BEEF-vdW on rev-vdW-DF2 geometries run on bare RuO2(110), ordered monolayer of the carboxylic acid C7H6O2 (R-COOH → RCOO* + H*, R = phenyl, H* on a surface anion), 2.55 molecules per nm², 1 per cell (remark: not checked against measurements; r2SCAN+rVV10's magnetism here may be an artefact; without spin, though the layer may be magnetic) finished: per-molecule reaction energy ΔEr (from the uncoated surface and gaseous reactant, ΔEr < 0 favorable) = -2.45 eV
RPBE//r2SCAN+rVV10 run on α-cristobalite SiO2(101) with 4.9 single silanols per nm², etch step (*O)2(*S)SiF + HF(g) + NH3(g) → (*O)(*S)SiF2 + *OH + NH3(g) (HF breaking the Si-O back bond, with NH3 as the proton's relay; S in place of one of the site's O neighbours), 1.63 nm² cell (remark: r2SCAN+rVV10 missed its lab check on barriers; a better way to the gas may need less; a higher saddle may lie on the way; the saddle covers only a later part of the step) finished: overall energy barrier, desorption included (largest energy rise from any state to any later state) = 1.39 eV
r2SCAN+rVV10 on rescaled rev-vdW-DF2 geometries run on Mn on one Ti site 0.2 Å below the TiN(100) surface (remark: the same calculation in rev-vdW-DF2 missed its lab check on pure metals) finished: substitution energy relative to an isolated Mn atom and bulk Ti = -0.91 eV, ΔE_seg (this site minus the equivalent site at 4.2 Å depth) = -0.38 eV
r2SCAN run on F-43m SiGe containing 3.7×10²⁰ cm⁻³ of Tl_Si defects (1.56% of Si sites), ordered alloy, periodic array of neutral dopants, at the undoped r2SCAN lattice, no spin-orbit coupling (remark: not checked against measurements) finished: Fermi level depth below the valence band maximum (undoped host, rigid-band approximation, same hole concentration) = 0.190 eV, DOS at the Fermi level in the rigid-band approximation (undoped host, same hole density) = 3e+21 per eV per cm³
ωB97X-D3(BJ) run on MoCl3I2 + HI → MoCl2I3 + HCl (gas-phase protonolysis) finished: reaction entropy ΔSr (298 K, 1 bar) = 2.4 J/(mol K), zero-point energy correction to the reaction enthalpy = 2.0 kJ/mol
HSE06 on r2SCAN geometries run on amorphous ternary oxide containing indium and zinc in a mole ratio of 1 to 2, Zn atom (bonded to 4 O; to 5 O without the defect; 2.17 Å from the defect) at an O vacancy (charge 0; the missing O was bonded to 1 In and 3 Zn; nearest metals Zn at 1.6 Å, In at 1.6 Å, Zn at 2.2 Å, Zn at 2.8 Å and In at 3.3 Å) (remark: such values missed their lab check; a learned potential made the glass; it may ionize in a larger cell) finished: C_Q(⁶⁷Zn) = -12.7 MHz
r2SCAN on r2SCAN+rVV10 geometries run on Si30B8O72 model of borosilicate glass with four B for every 15 Si, one He atom, at one cell's bottleneck, in a ring of 8 Si, 2 B and 10 O atoms, centred 1.99 Å from the nearest atom of the undisturbed glass, closest contact He to O 2.23 Å (remark: not checked against measurements; the glass is a bond-switching model) finished: permeation barrier (highest point on the lowest-barrier path through the glass, relative to the free gas) = 0.40 eV, diffusion barrier (highest point on the lowest-barrier path through the glass, relative to the lowest-energy site) = 0.41 eV
HSE06 run on hexagonal La2O3 (space group P-3m1), N on O's site next to N on O's site, charge +2, spin 1, on the O site with 6 La at a mean 2.73 Å and the O site with 4 La at a mean 2.39 Å, about Cs symmetry, nucleus: O with 6 La at 2.61 to 2.88 Å, 4.11 Å from the atom with the most spin, mean of 2 alike finished: ¹⁷O hyperfine coupling (Axx + Ayy + Azz)/3 = -0.87 MHz, anisotropic ¹⁷O hyperfine coupling constant b (A∥ = a + 2b) = -0.66 MHz, eQV_zz/h at the ¹⁷O nucleus = 0.60 MHz, EFG asymmetry parameter η = 0.67, N↑ − N↓ in the atom's Voronoi cell = 0.009 electrons, spin-up minus spin-down p occupation in the atom's PAW sphere = 0.005 electrons
HISS run on O_i at the a-SiO2/a-InGaZnO4 interface (model no. 2), in InGaZnO4 (amorphous), d = 4.0 Å from interface 2, bonded neighbours 2 In + 1 Zn and 2 In + 1 Zn in charge states +1 and -2, respectively (remark: one site in one model; the defect moves or rebonds away from this site; not converged with the cell's size; its depth differs with its charge; the same calculation in HSE06 missed its lab check) finished: effective correlation energy U_eff at charge state 0 = 1.03 eV, effective correlation energy U_eff at charge state -1 = -0.66 eV
RPBE//r2SCAN+rVV10 run on amorphous Ta2O5 surface bearing 4.7 OH groups per nm², reaction O-AlEt2* + H2O → O-AlEt(OH)* + C2H6 (co-reactant's ligand exchange; following O-H* + AlEt3 → O-AlEt2* + C2H6; the grafted Al is bonded to one O and one OH of the surface), slab model with a 1.27 nm² lateral cell (remark: r2SCAN+rVV10 missed its lab check on barriers; a lower path may exist; one patch of a glass that a learned potential made) finished: forward reaction barrier from the adsorbed state = 0.86 eV, saddle-point energy relative to the separated reactants = 0.63 eV, reverse reaction barrier relative to the adsorbed product state = 2.01 eV
RPBE run on GB diffusion of Ni in the Σ5 (310)[001] symmetric tilt GB of fcc Rh (remark: the same calculation in r2SCAN missed its lab check) finished: Ni interstitial/interstitialcy migration energy, [001] direction = 0.92 eV
HSE06 on r2SCAN+rVV10 geometries run on o-Hf0.5Zr0.5O2 (Pca2_1) anion-codoped with N (3.12% of the anion sites) and F (3.12% of the anion sites), cell relaxed to zero stress, single Hf16Zr16O60N2F2 SQS, all units switched together through Pbcm, oxygen penetrating the cation planes finished: theoretical VBM–CBM gap (at the transition state) = 5.06 eV
r2SCAN on HSE06 geometries run on gallium mononitride (GaN), Cd(Ga)-Ga(i) complex, charge +1, spin 1/2, about Cs symmetry, nucleus: Cd with 3 N at 2.05 to 2.21 Å and 1 Ga at 2.43 Å, part of the defect, 2.43 Å from the atom with the most spin (remark: this charge is never the stable one) finished: N↑ − N↓ in the atom's Voronoi cell = 0.018 electrons
PBEsol ΔSCF on HSE06 geometries run on pseudomorphic Si0.5Ge0.5/Si(001), Ge atom (bonded to 2 Ge at 2.46 Å and 1 Si at 2.46 Å; 2.0 Å from the defect's centre; 6.5 Å into the Si0.5Ge0.5 from the interface) at a Ge vacancy (charge -1; spin moment 1 μB; 7.8 Å into the Si0.5Ge0.5 from the interface) in a stack (remark: atoms' shifts narrowly missed their lab check; one small model of the interface) finished: initial-state contribution to the Ge 2p core-level shift relative to the mean line position inside defect-free Si0.5Ge0.5 = -0.49 eV, core-hole relaxation part of the Ge 2p chemical shift with respect to the mean line inside the defect-free Si0.5Ge0.5 = -0.20 eV
HSE06 run on zinc monoxide (ZnO), As(Zn), net magnetization 0 μB (q = +3), 1 μB (q = +2) (remark: one charge is never the lowest (negative U); from an extrapolated curve; such values missed their lab check) finished: structural relaxation energy of the q = +2 state from the atomic positions of the q = +3 state = 1.03 eV, SHR in charge state +2, from the geometry of charge state +3 = 30
HSE06 ΔSCF on r2SCAN geometries run on ordered Hf0.5Zr0.5O2 (space group Pc), F(O)-Ti(Hf) complex, polar orthorhombic phase, Hf and Zr in alternate (001) planes, charge +1, on the O site with 2 Hf at 2.04 to 2.13 Å and 1 Zr at 2.17 Å, atom: Hf with 6 O at 2.09 to 2.21 Å and 1 F at 2.11 Å, 2.1 Å from the defect (remark: such values missed their lab check, which had only other elements; the frozen core may make Hf's shifts 10 to 20% too large) finished: change in hafnium 4f binding energy from its perfect-crystal value = 0.41 eV
r2SCAN run on S segregated at the Σ9 (114)[1-10] symmetric tilt grain boundary in bcc W, areal solute density 1/0.85 nm⁻² (remark: only its sign was checked against measurements) finished: Rice-Wang ΔW_sep per solute, most favorable free-surface site on either side of the fracture (< 0 embrittling) = -2.61 eV, change in work of separation per unit area (solute at its most stable site on either fracture surface) = -0.49 J m-2
HSE06 run on an N vacancy near the interface of SiO2 on the polar faces of GaN, 0.7 Å into the GaN from interface 2, the N face, (000-1), of GaN against SiO2, at a site bonded to 3 Ga + 1 Si, Fermi level at the VBM of GaN, against N2 molecules (remark: one site in one model; the defect moves or rebonds away from this site; includes a wider rearrangement of the stack; not checked against measurements) finished: E_f (q = +3) = -2.55 eV
LAK on r2SCAN+rVV10 geometries run on HfS2 (P-3m1) with Re on 4.17% of the Hf sites (6.2×10²⁰ cm⁻³), bulk layered crystal, periodic array of neutral dopants, at the undoped r2SCAN+rVV10 lattice, no spin-orbit coupling (remark: not checked against measurements; other states lie between the host-like edges) finished: theoretical change in Eg with doping (host-like valence edge to host-like conduction edge) = -0.013 eV
PBEsol on rescaled r2SCAN geometries run on orthorhombic iridium monosilicide (IrSi) (space group Pnma), freestanding (001) thin film (t = 1.88 nm), 24-atomic-layer slab, both surfaces Si-terminated, unrelaxed spacing of 0.89 Å to the subsurface Ir layer, T = 300 K, transport along [100] (remark: not checked against measurements) finished: G_ball/W = 3.87 G₀/nm, specific ballistic conductance Gb/A = 0.160 ×10¹⁵ S/m², per-area ballistic conductance ratio (G/A)/(G/A)_bulk = 0.799, σ/σ_bulk in the constant relaxation time approximation with τ = τ_bulk = 0.507
r2SCAN+rVV10 run on (0001) surface of β-Si3N4 terminated by OH (6.0 nm⁻²) and NH (6.0 nm⁻²), etch step (*N)2(*NH)Si(OH) + H2O(g) → (*N)(*NH)Si(OH)2 + *NH (H2O breaking the Si-N back bond (to *N), with a neighbouring group of the surface as the proton's relay), simulation box with 1.50 nm² in-plane area (remark: the saddle may be that of another motion; the surface is metastable, as it has a lower form) finished: change in zero-point energy from the adsorbed reactant to the transition state = 0.01 eV, zero-point correction to the barrier measured from the separated reactants = 0.11 eV
PW6B95-D3(BJ)//ωB97X-D3(BJ) run on gas-phase oxidative addition of HCl to Ru(CH2CHCH2)2 to form RuH(CH2CHCH2)2Cl (remark: the same calculation in ωB97M-V missed its lab check on transition metals' reaction enthalpies; a species has a lower, rearranged form) finished: ΔH_rxn at 298 K = -124.6 kJ/mol
transition-state theory on RPBE with r2SCAN+rVV10's prefactor run on single Co adatom on Cu(1 ML, pseudomorphic)/Ir(111) (remark: not checked against measurements; the search for paths was incomplete; the added element's arrangement is assumed) finished: k_hop per path along the easiest direction (T = 25 °C) = 9.1e+10 s⁻¹
LAK on r2SCAN geometries run on InGaZnO4 in the amorphous state, In atom (bonded to 5 O; 3.84 Å from the defect) at an O vacancy with one H 2.3 Å away (charge -1; as H on metal; the missing O was bonded to 1 In and 2 Ga; the metals nearest to the vacant site are Ga at 1.5 Å, Zn at 1.6 Å, Zn at 2.3 Å, Ga at 2.5 Å and Ga at 3.0 Å) (remark: such values missed their lab check, which had only other elements; a learned potential made the glass; metals trap two of the electrons, and in HSE06 such forms are almost never as stable as charge +1; the sign means little, as η is near 1) finished: ¹¹⁵In NMR quadrupolar coupling parameter C_Q = -129 MHz